cubic intermetallic MoMn$_2$Al [Fm$\bar{3}$m, #225], -4.5% biaxial strain in the (001) plane by vdW-DF2 => lowest Γ-point phonon frequency excluding acoustic modes (imaginary reported as negative) 177.7 cm-1